Simulation summary

When Cr incorporated on the Mo sublattice (CrMo) in Ti3Mo2Ni (P4/mmm) (1 in 8) is calculated with GGA-PBEsol, the energy of substitution is 0.35 eV.
We ran GGA-PBEsol on Sn incorporated on the Co sublattice (SnCo) (6-fold site) in Hf4Co7Ge6 (Im-3m) (1 in 14) and found that its energy of substitution is 4.02 eV.
When Mo incorporated on the Ti sublattice (MoTi) in TiS2 (I4_1/amd) (1 in 8) is calculated with DFT-LDA (remark: doubtful: it includes the strain energy of another functional's geometry), the energy of substitution is 2.17 eV.
We ran HSE06 hybrid DFT on N incorporated on the O sublattice (NO) (2-fold site) in CdPtRh2O6 (Cmmm) (1 in 24) and found that its energy of substitution is 2.82 eV.
We ran optB88-vdW on Mn incorporated on the Ru sublattice (MnRu) in Ba3Ru2NiO9 (P-3m1) (1 in 4) (remark: not the ground state; doubtful: it includes the strain energy of another functional's geometry) and found that its energy of substitution is -1.99 eV.
We ran HSE06 hybrid DFT on Y substituting for Nb in Li3NbO4 (I-43m) (1 in 4) and found that its energy of substitution is 5.41 eV.
We ran GGA-PBEsol on Ba incorporated on the La sublattice (BaLa) in LaYbS3 (Cmcm) (1 in 6) and found that its energy of substitution is 2.10 eV.
We ran r2SCAN meta-GGA on Pt incorporated on the Co sublattice (PtCo) in SrCo2Al9 (P6/mmm) (1 in 4) and found that its energy of substitution is -0.86 eV.
When Sn substituting for Ga (11-fold site) in YZnGa5 (P4/mmm) (1 in 20) is calculated with r²SCAN+SOC (remark: doubtful: it includes the strain energy of another functional's geometry), the energy of substitution is 0.47 eV.
When Zr substituting for Ti in TiCu2Al (Fm-3m) (1 in 8) is calculated with WC (remark: doubtful: it includes the strain energy of another functional's geometry), the energy of substitution is -0.05 eV.
We ran GGA-PBEsol on P incorporated on the Te sublattice (PTe) in Hf5Te4 (I4/m) (1 in 12) and found that its energy of substitution is -0.47 eV.
When Sc incorporated on the Cd sublattice (ScCd) in cinnabar CdTe (1 in 12) is calculated with r2SCAN meta-GGA (remark: doubtful), the energy of substitution is -0.83 eV.
When Li incorporated on the Zn sublattice (LiZn) in Ru2ZnAl3 (P4/mmm) (1 in 4) is calculated with GGA-PBEsol, the energy of substitution is -0.07 eV.
We ran r²SCAN+rVV10 on Sn incorporated on the Mg sublattice (SnMg) in Mg2YPd5 (I4/mmm) (1 in 8) (remark: doubtful: it includes the strain energy of another functional's geometry) and found that its energy of substitution is -0.12 eV.
When Ru incorporated on the Cr sublattice (RuCr) in C15 TaCr2 (1 in 16) is calculated with r²SCAN-L (remark: doubtful: it includes the strain energy of another functional's geometry), the energy of substitution is -0.03 eV.
When Ge incorporated on the P sublattice (GeP) in In4NPAs2 (Pmm2) (1 in 4) is calculated with DFT-LDA (remark: doubtful: it includes the strain energy of another functional's geometry), the energy of substitution is 1.20 eV.
When Au incorporated on the Sb sublattice (AuSb) in SnSb2Te4 (R-3m) (1 in 8) is calculated with PET-OMAD-S (machine-learned potential) (remark: doubtful: it includes the strain energy of another functional's geometry), the energy of substitution is 0.55 eV.
When Pd substituting for Rh in Fe5RhPt2 (I4/mmm) (1 in 4) is calculated with BEEF-vdW (remark: doubtful: it includes the strain energy of another functional's geometry), the energy of substitution is 0.00 eV.
When Ag substituting for Au (10-fold site) in MgAu5As (P4/mmm) (1 in 20) is calculated with PET-OMat-S (machine-learned potential), the energy of substitution is 0.06 eV.
We ran r2SCAN meta-GGA on Si incorporated on the Al sublattice (SiAl) (site 1 of 2) in IrAl3 (Pnma) (1 in 24) (remark: doubtful: it relaxed to a cell whose proportions differ from the given one's by over 8%) and found that its energy of substitution is 0.99 eV.
We ran optB88-vdW on Pt substituting for Rh (next to 10 Ir and 2 Rh) in Ir5Rh3 (Cmmm) (1 in 12) (remark: doubtful: it includes the strain energy of another functional's geometry) and found that its energy of substitution is 0.31 eV.
When Na substituting for Y in YVO4 (I41/amd) (1 in 6) is calculated with HSE06 hybrid DFT (remark: doubtful: it includes the strain energy of another functional's geometry), the energy of substitution is 11.75 eV.
When Ba incorporated on the Rb sublattice (BaRb) in Rb2LiInF6 (Fm-3m) (1 in 8) is calculated with MACE-MPA-0 (machine-learned potential), the energy of substitution is -2.73 eV.
We ran r²SCAN+rVV10 on In incorporated on the Sn sublattice (InSn) in L21 NbNi2Sn (1 in 8) (remark: doubtful) and found that its energy of substitution is -0.17 eV.